{"compound": "Ba9Y2Si6O24", "space_group": "R-3", "method": "r²SCAN", "E_f [eV/atom]": -3.33}
{"compound": "WMnAl", "space_group": "I4mm", "method": "r²SCAN", "main component V_zz of the EFG tensor at W [×10²¹ V/m²]": 8.81, "W quadrupolar asymmetry parameter η_Q": 0.03, "main component V_zz of the EFG tensor at Mn [×10²¹ V/m²]": -1.00, "Mn quadrupolar asymmetry parameter η_Q": 0.05, "modulus of the manganese nuclear quadrupole coupling e²Qq/h [MHz]": 8.01, "highest pure quadrupole resonance frequency of manganese [MHz]": 2.40}
{"compound": "K2Na2P2S6", "space_group": "C2/m", "method": "r²SCAN with spin–orbit coupling", "spin splitting ΔE_VB [meV]": 0.00, "valence-band spin-splitting coefficient α [eV Å]": 0.00, "spin-splitting energy ΔE (CB) [meV]": 0.00, "linear spin-splitting coefficient of the conduction band [eV Å]": 0.00}
{"compound": "FeCo10B3", "space_group": "Fm-3m", "method": "r²SCAN", "remark": "metallic, and in good metals electrons carry most of the heat", "B/G": 2.64, "speed of sound (longitudinal) [km/s]": 6.44, "speed of sound (transverse waves) [km/s]": 3.23, "Debye sound velocity v_D [km/s]": 3.62, "Θ_D [K]": 503, "lower limit of lattice thermal conductivity [W/m·K]": 1.6}
{"compound": "BiScNbO6", "space_group": "P42nm", "method": "r²SCAN", "first-neighbor distance r(Nb–O) [Å]": 1.95, "first-neighbor distance r(Sc–O) [Å]": 2.10, "first-neighbor distance r(Bi–O) [Å]": 2.19}
{"compound": "Ca6Ge2NF", "space_group": "Fm-3m", "method": "HSE06", "calculated smallest direct band-gap energy E_g,dir [eV]": 0.69, "bandgap calculated with spin–orbit coupling (SOC) [eV]": 0.65}
{"compound": "Fr2Tl3Br5", "space_group": "C2/m", "method": "HSE06", "calculated E_gap [eV]": 3.61}
{"compound": "Sr2CeHfAs4", "space_group": "P2/m", "method": "r²SCAN+rVV10 shifted to the HSE06 gap", "refractive index n along [100] at λ = 589 nm": 3.04, "refractive index n_b at 589 nm": 3.31, "index of refraction at 589 nm for light polarized perpendicular to the ab-plane": 3.27}